At the PBE level, Cd substituting for Al in Li3Al2 (space group R-3m) (under +1% of biaxial strain in the (0001) plane ({111} on the underlying cubic axes), 1 in 14) shows a DOS within ~0.4 eV of EF of 0.211 states/eV per atom. At the PBE+U level, HfTiSiGeO8 (space group No. 119) (remark: doubtful: it includes the strain energy of another functional's geometry) shows a mixing energy relative to HfTiSi2O8 and HfTiGe2O8 in the I-4m2 structure of -1.186 meV atom⁻¹. According to PBEsol, InGaBP3 (space group No. 156) has an elastic modulus C33 of 218.8 GPa, an elastic modulus C44 of 44.09 GPa, a Hill-averaged Poisson ratio of 0.278, a HV (empirical estimate) of 6.907 GPa, a polycrystalline longitudinal sound velocity of 5.913 km s⁻¹ and a transverse acoustic velocity vT in polycrystalline form of 3.280 km s⁻¹. According to PBEsol, Mg3Cd2Be3S8 (space group No. 35) has a CBM effective mass of 0.26 m0. At the RPBE+D3 level, an ultrathin sheet of Al2PCl (space group No. 31) (2 layers) shows an electron affinity χ of 5.29 eV. At the PBEsol level, ordered ZnTe0.75Se0.25 (space group No. 215) (remark: doubtful) shows a mean high-frequency relative permittivity of 8.844 and a mean long-wavelength refractive index of 2.974. According to PBE, ordered Al0.25In0.75N (space group No. 156) (remark: doubtful: the cell and its end members may not have kept one structure) has a mixing energy relative to AlN and InN in the P63mc structure of 94.53 meV atom⁻¹. According to revTPSS, the ordered PbSe0.5Te0.5(11-20) surface (space group No. 166) (4.4 Å film) has an ionization potential of 4.76 eV. According to r²SCAN, Cs2SnPbI6 (space group Pmn21) has a CBM effective mass of 0.60 m0. At the PBE level, the (10-10) surface of cinnabar-type HgSe (space group P3121) (6.1 Å film) (remark: doubtful: it includes the strain energy of another functional's geometry) shows a specific surface energy of 0.25 J/m^2. At the SCAN level, NaCu4SO3 (space group No. 156) (remark: doubtful: it includes the strain energy of another functional's geometry) shows a mixing energy relative to NaCu4S4 and NaCu4O4 in the P-3m1 structure of 62.23 meV atom⁻¹. At the SCAN level, the (100) surface of Co2HfSi2 (space group I4/mmm) (5.5 Å film) shows a workfunction of 4.65 eV. According to MACE-MPA-0 (machine-learned potential), TaTiO4 (space group Cmmm) has a mean atomic volume of 11.4 Å^3/atom. At the PBE level, ScBi2FeO6 (space group No. 146) shows a maximum local spin moment of 3.951 μ_B. At the PET-OMat-S (machine-learned potential) level, the (10-10) surface of Pb3SeTe2 (space group P-3m1) (3.9 Å film) shows a specific surface energy of 0.39 J/m^2. At the PBE level, NbW (space group No. 221) shows a B0 of 236 GPa. At the PBE level, a film, in (010) orientation, of iron diantimonide (about 13 Å thick) (remark: doubtful) shows a workfunction of 4.63 eV. At the PBEsol level, an In dopant on a Cd site (In_Cd) (site 4 of 4) in Cd2HgTe3 (space group No. 6) (1 in 8) shows a substitutional energy of 0.64 eV. According to MACE-MPA-0 (machine-learned potential), ordered GeTe0.5Se0.5 (space group No. 6) has a mean atomic volume of 26.2 Å^3/atom. According to PBEsol, InGa3AlP2As3 (space group No. 8) has an enthalpy of formation of -0.33 eV atom⁻¹. At the PBE level, the MgCuAl2(001) surface (space group No. 63) (10.7 Å film) shows a DOS within ~0.2 eV of EF of 0.479 states/eV per atom. According to PBE, neutral Co on the Au site (Co_Au) in Zr4CoAu (space group No. 97) (24-atom cell) has a DOS within ~0.4 eV of EF of 1.336 states/eV per atom. According to PBEsol, Li2Ga2Se3S (space group No. 8) has a cell parameter a of 13.43 Å, a unit-cell edge length b of 3.942 Å, a lattice constant c of 6.811 Å, a theoretical density of 3.946 g/cm^3, an average nearest-neighbor distance of 2.362 Å and an interaxial angle β in the conventional cell of 99.79 °. At the r²SCAN level, the MgHgSeTe(11-20) surface (space group No. 160) (8.9 Å film) shows a calculated E_gap of 1.82 eV.